Computed values

## (Be, Hf)-codoped w-AlN with Be on 8.33% and Hf on 8.33% of cation sites, stress-free, one quasi-random Al40Be4Hf4N48 cell
LDA results
longitudinal sound speed along c at open circuit: 8.99 km/s

## wurtzite Al0.67Sc0.33N with 12.5% Y on the cation sublattice, stress-free, one quasi-random Al26Sc16Y6N48 cell
LDA results
longitudinal sound speed along c at open circuit: 7.88 km/s

## wurtzite BeO with Zn on 33.3% of the cation sites, stress-free, one quasi-random Be32Zn16O48 cell
r2SCAN+rVV10 results
remark: not checked against measurements
longitudinal sound speed along c at open circuit: 9.02 km/s

## (Zn, Ti)-codoped w-GaN with Zn on 4.17% and Ti on 4.17% of cation sites, stress-free, one quasi-random Ga44Zn2Ti2N48 cell
r²SCAN results
remark: not checked against measurements
longitudinal sound speed along c at open circuit: 8.01 km/s

## (Mg, Hf)-codoped w-AlN with Mg on 8.33% and Hf on 8.33% of cation sites, (0001) film at +3% biaxial strain, one quasi-random Al40Mg4Hf4N48 cell
r2SCAN+rVV10 results
remark: not checked against measurements
longitudinal sound speed along c at open circuit: 8.52 km/s

## wurtzite Al0.67Sc0.33N with 16.7% B on the cation sublattice, (0001) film at +1% biaxial strain, one quasi-random Al24Sc16B8N48 cell
r2SCAN+rVV10 results
remark: not checked against measurements
longitudinal sound speed along c at open circuit: 8.33 km/s

## wurtzite AlN with 8.33% Nd on the cation sublattice, stress-free, one quasi-random Al44Nd4N48 cell
LDA results
longitudinal sound speed along c at open circuit: 9.56 km/s

## (Ca, Ti)-codoped w-AlN with Ca on 12.5% and Ti on 12.5% of cation sites, stress-free, one quasi-random Al36Ca6Ti6N48 cell
r2SCAN+rVV10 results
longitudinal sound speed along c at open circuit: 9.41 km/s